{"formula": "Co", "sg": "Fm3̄m, cubic", "case": "P trapped at a vacancy, ferromagnetic state, P–Co coordination number 12", "xc": "RPBE", "nearest P–Co separation [Å]": 2.52, "off-center displacement of P from the vacancy at the nearest ideal Co site [Å]": 0.00}